At the HSE06 hybrid DFT level, BaZn2Al [R-3m] shows a bulk modulus B_0 of 39 GPa.

According to r2SCAN meta-GGA, Cu8Al [I4/mmm, #139] (remark: without LO-TO splitting) has a top zone-centre optical mode of 303 1/cm.